Calculated properties

With r2SCAN+rVV10, we obtain for Cu2CdGeTe3S (Cm, monoclinic) (T/K = 300) a cutoff frequency for 50% of the phonon heat transport in 100 nm grains of 38 cm^-1 and a cutoff frequency for 90% of the phonon heat transport in 100 nm grains of 87 cm^-1.
With DFT (r2SCAN), we obtain for NaLi2AsO4 (Pmn21) (at 600 K) a cutoff frequency for 50% of the phonon heat transport in 100 nm grains of 77 cm^-1 and a cutoff frequency for 90% of the phonon heat transport in 100 nm grains of 279 cm^-1.
Calculations on SrB5O7F3 (Cmc21) (at 300 K) with DFT (r2SCAN) yield a cutoff frequency for 50% of the phonon heat transport in 100 nm grains of 84 cm^-1 and a cutoff frequency for 90% of the phonon heat transport in 100 nm grains of 571 cm^-1.
Calculations on RbAg2FeV2O8 (P-3, trigonal) (T/K = 300) with r2SCAN+U yield a cutoff frequency for 50% of the phonon heat transport in 100 nm grains of 45 cm^-1 and a cutoff frequency for 90% of the phonon heat transport in 100 nm grains of 248 cm^-1.